DFT results

r²SCAN ΔSCF on r²SCAN+rVV10 geometries predicts that a surface Si atom (bonded to F and 2 Si, and to C of the adsorbate; 1.4 Å below the adsorbate-free surface's top heavy atom; one of 2 alike) beside reacted C2H4 (inserted into a surface Si-Si bond) on F-terminated Si(100)-(2×1) (one F per dimer atom) (adsorbed at an areal density of 0.85/nm²) (remark: other products may be lower) has a Si 2p3/2 core ionization energy (relative to the vacuum level of the surface with no adsorbate, calibrated using one experimental peak) of 106.85 eV, a Si 2p3/2 CLS relative to the substrate component of 1.30 eV, an initial-state contribution to the Si 2p3/2 core-level shift relative to the substrate peak of 0.62 eV and a relaxation contribution to the Si 2p3/2 chemical shift with respect to the substrate peak of 0.68 eV.
RPBE//rev-vdW-DF2 predicts that SiHCl3 adsorbed on Si-terminated IrSi(011) (axes b < a < c) precovered with 2.5 CH2CHCH2 per nm² (1.57 nm² cell) (remark: the same calculation in rev-vdW-DF2 missed its lab check on clean surfaces) has an adsorbate binding energy (negative = attractive) of 0.25 eV and an adsorption energy difference from the bare surface (positive if weaker) of 0.00 eV.
rev-vdW-DF2 gives *CH3OH → *CH2OH + *H on Mo(110) predosed with chlorine to 5.3 atoms nm⁻² (surface cell area 1.12 nm²) (remark: the barrier may be too high, as the path starts above the reactants' lowest state) a length of the breaking C-H bond in the transition state of 1.48 Å, a rigid-slab imaginary frequency at the first-order saddle point, given as a positive number of 1062 cm⁻¹, a Bader charge on the adsorbate in the transition state (net) of -0.33 e and a zero-point energy contribution to the forward activation barrier of -0.19 eV.
DFT (r2SCAN) gives polar orthorhombic (Pca21) ZrO2 with N on 3.12% of the anion sites and compensating vacancies on 1.56% of the O sites ((001) film at +2% biaxial strain, Zr32O61N2 cell, lowest unconstrained path found for polarization reversal in 32 formula units) (remark: not checked against measurements; the path passes a structure below both polar states) a ferroelectric switching barrier of 13.0 meV per formula unit.
DFT (r2SCAN) gives dissolved Cd in NiSi2 (Fm-3m) (rich limits set by the pure elements or spontaneous vacancies, ignoring other compounds) (remark: this method missed its lab check; this route is in doubt) an equilibrium activation energy for diffusion by the Si vacancy mechanism, relative to its most stable site (Ni-rich limit) of 1.38 eV and an equilibrium E_a for Si-vacancy-assisted diffusion from the ground-state site, Si-rich of 1.55 eV.
DFT (r2SCAN) gives an O atom (bonded to 3 Ga; 2.92 Å from the defect) at interstitial H (charge -1; as H on metal; nearest metals Ga at 1.5 Å, Ga at 2.7 Å, Ga at 2.9 Å, In at 3.2 Å and Ga at 3.3 Å) in non-crystalline In-Ga oxide of metal composition In:Ga = 1:5 (remark: not checked against measurements; a learned potential made the glass; usually not the lowest form at this charge; includes a lasting rearrangement of the glass; without the cell's charged background, about 0.2 eV higher per unit of positive charge; with the core hole its sign may differ) an O 1s binding energy shift without final-state effects, relative to the O average in the defect-free film of 0.22 eV and an O 1s binding energy shift without final-state effects, relative to the same atom in the absence of the defect of 0.19 eV.
rev-vdW-DF2 predicts that the reaction Si2Cl6* → 2 SiCl3* on Ni/Si-terminated NiSi(010) (axes b < a < c) (remark: this method missed its lab check; a lower path, on which other bonds change too, may exist; DFT didn't follow the whole path) has an activation energy from the adsorbed reactant of 0.27 eV and a transition-state energy referenced to the vapor-phase reactant of -0.27 eV.
PBEsol ΔSCF on HSE06 geometries gives a Si atom (bonded to 4 O at 1.58 to 1.79 Å; 2.3 Å from the defect's centre; 6.2 Å into the amorphous SiO2 from the other interface) at an O vacancy (charge +2; 6.2 Å into the amorphous SiO2 from the interface) in a stack of m-HfO2(001) on a-SiO2 (remark: atoms' shifts narrowly missed their lab check; one small model of the interface; includes a wider rearrangement of the stack; not converged with the cell's size; the frozen core made Si's shifts 12% too large in test molecules) a Si 2p core-level shift relative to the same atom in the defect-free structure of 1.68 eV, an initial-state contribution to the Si 2p core-level shift relative to the same atom without the defect of 1.78 eV and a final-state contribution to the Si 2p core-level shift relative to the same atom without the defect of -0.10 eV.